formula, space group, system, theory, remark, result
RuCoPtPd, No. 47, on the lattice of FeCoPtPd, LDA, -, DOS near E_F (about ±0.2 eV) 1.560 states/eV per atom; avg. Fermi velocity v_F 3.101 10⁵ m/s; spin polarization around the Fermi energy -12.00 %; largest local magnetic moment (spin contribution) 1.170 Bohr magnetons
LaNiAs2, No. 129, -1% biaxial strain in the (001) plane, optB88-vdW, -, DOS near E_F (about ±0.2 eV) 0.710 states/eV per atom
VSe, No. 194, "+2.4% uniaxial strain along [1-100], other dimensions held", r²SCAN, not the ground state, DOS near E_F (about ±0.2 eV) 0.068 states/eV per atom; spin polarization around the Fermi energy 40.38 %; largest local magnetic moment (spin contribution) 2.730 Bohr magnetons; strain energy per atom 4.503 meV/atom; uniaxial stress (tension positive) 3.106 GPa
PdNi2InSb, P3m1, +3% biaxial strain in the (0001) plane, BEEF-vdW, -, DOS near E_F (about ±0.2 eV) 0.614 states/eV per atom; strain energy per atom 20.88 meV/atom; mean biaxial stress (tension positive) 6.221 GPa
MnFe, No. 129, -, BEEF-vdW, -, DOS near E_F (about ±0.2 eV) 1.311 states/eV per atom; avg. Fermi velocity v_F 1.914 10⁵ m/s; spin polarization around the Fermi energy 53.72 %; largest local magnetic moment (spin contribution) 2.308 Bohr magnetons
Sr2HfTiSe6, P4mm, -, HSE, -, DOS near E_F (about ±0.2 eV) 0.088 states/eV per atom
TiOsFeAl, No. 216, +1.2% biaxial strain in the (001) plane, HSE12s, -, DOS near E_F (about ±0.2 eV) 0.211 states/eV per atom; spin polarization around the Fermi energy 84.02 %; largest local magnetic moment (spin contribution) 3.341 Bohr magnetons
Pt2Zn4InSi, No. 187, on the lattice of Pt2Zn4AlSi, TASK, -, DOS near E_F (about ±0.2 eV) 0.135 states/eV per atom
NbSn2S5Se, P3m1, -0.75% uniaxial strain along [11-20], LDA, -, DOS near E_F (about ±0.2 eV) 0.278 states/eV per atom
Mg2Hf2Nb, No. 139, -, GGA-PBEsol, -, DOS near E_F (about ±0.2 eV) 0.717 states/eV per atom
CrCo4Ga3, P4/mmm, at 12 GPa, GGA-PBEsol, -, DOS near E_F (about ±0.2 eV) 0.647 states/eV per atom; spin polarization around the Fermi energy 62.89 %; largest local magnetic moment (spin contribution) 1.455 Bohr magnetons; magnetocrystalline anisotropy energy E_MCA (positive favors an easy axis) 0.036 meV/atom; MAE per unit volume (positive for easy-axis anisotropy) 0.536 MJ/m³; orbital magnetic moment μ_L of the most magnetic species 0.003 Bohr magnetons
Hf2ZrCo, No. 36, -1.6% uniaxial strain along [100], HSE, -, DOS near E_F (about ±0.2 eV) 0.745 states/eV per atom; strain energy per atom 2.667 meV/atom; uniaxial stress (tension positive) -2.934 GPa
ZrTeS2, Pm, -, OFR2, -, DOS near E_F (about ±0.2 eV) 0.056 states/eV per atom
Mn3AsCl2Br, No. 6, "-1.5% biaxial strain in the (010) plane, other dimensions held", r²SCAN, -, DOS near E_F (about ±0.2 eV) 0.484 states/eV per atom; spin polarization around the Fermi energy -81.35 %; largest local magnetic moment (spin contribution) 4.450 Bohr magnetons
Zn4NiAgGa2, No. 123, -, r²SCAN, -, DOS near E_F (about ±0.2 eV) 0.330 states/eV per atom
Sc2Pd2Pb, P4/mbm, -1.5% biaxial strain in the (110) plane, r2SCAN+SOC, doubtful, DOS near E_F (about ±0.2 eV) 0.438 states/eV per atom
Sr2In6Sn, No. 164, -, HSE, doubtful, DOS near E_F (about ±0.2 eV) 0.406 states/eV per atom
NbMo, No. 221, -3% uniaxial strain along [110], GGA-PBEsol, -, DOS near E_F (about ±0.2 eV) 0.574 states/eV per atom; avg. Fermi velocity v_F 8.441 10⁵ m/s; strain energy per atom 10.85 meV/atom; uniaxial stress (tension positive) -6.669 GPa
Ti5C4O, No. 166, -, SOGGA, -, DOS near E_F (about ±0.2 eV) 0.386 states/eV per atom
MnFeNi4Ga2, No. 123, +3% uniaxial strain along [001], GGA-PBEsol, -, DOS near E_F (about ±0.2 eV) 0.655 states/eV per atom; spin polarization around the Fermi energy -45.77 %; largest local magnetic moment (spin contribution) 3.167 Bohr magnetons; strain energy per atom 2.511 meV/atom; uniaxial stress (tension positive) 2.909 GPa
Mn3Co5, Pmm2, +1.5% biaxial strain in the (001) plane, GGA-PBEsol, -, DOS near E_F (about ±0.2 eV) 1.282 states/eV per atom; spin polarization around the Fermi energy 9.51 %; largest local magnetic moment (spin contribution) 1.125 Bohr magnetons; mean biaxial stress (tension positive) 8.223 GPa
USi3, No. 221, -, rVV10, -, DOS near E_F (about ±0.2 eV) 0.809 states/eV per atom; avg. Fermi velocity v_F 4.099 10⁵ m/s; G_VRH 94.35 GPa; modulus of elasticity (Hill average) 225.4 GPa; C11 223.4 GPa; C12 72.78 GPa
TiIrCuAl5, No. 156, -, rev-vdW-DF2, -, DOS near E_F (about ±0.2 eV) 0.391 states/eV per atom
Cu3Ga, No. 221, -, HISS, -, DOS near E_F (about ±0.2 eV) 0.223 states/eV per atom; avg. Fermi velocity v_F 13.98 10⁵ m/s; G_VRH 37.14 GPa; modulus of elasticity (Hill average) 101.6 GPa; C11 139.8 GPa; C12 121.7 GPa